Q: What does LDA give for a (001)-oriented Cd$_{2}$SSe surface (No. 59) (thickness t = 7.8 Å)?
A: The work function Φ is 5.13 eV.

Q: What does HSE06 give for a (010)-oriented CoIn$_{2}$ surface (No. 70) (thickness t = 4.7 Å) (remark: doubtful)?
A: The work function Φ is 4.11 eV.

Q: What does GGA-PBEsol give for an ultrathin sheet of Si$_{2}$Te$_{3}$?
A: The work function Φ is 4.61 eV.

Task: estimate the N12 result for a thin film exposing the (110) face of Ag$_{3}$Cu (roughly 8 Å in thickness, a {100} face of the cubic parent, outermost silver substituted with gold).
Answer: work function Φ 4.45 eV